Computed values

At the PBEsol level, orthorhombic ordered HgPbTe1.5Se0.5 (Fmm2) (remark: doubtful: the cell and its end members may not have kept one structure) shows a ΔH_mix relative to HgPbSe2 (P-4m2) and HgPbTe2 (P-4m2) of 0.172 meV per atom.